Ag2Cs3I in P4/mmm by DFT-PBEsol -> volume 42.7 Å3/atom
AgPt5 in P4/mmm by DFT (LDA) -> volume 14.9 Å3/atom